DFT results

We ran r²SCAN+rVV10 on I-42d ZnGeP2(100) on F-43m CuCl(100), fit 2 and found that its shortest distance across is 2.16 Å.
When R3m ZrCl2(0001) on I4/mmm Sm2O2Te(101) is calculated with r²SCAN+rVV10, the work of separation is 0.35 J/m², the shortest distance across is 3.04 Å and the interface dipole is 0.43 eV.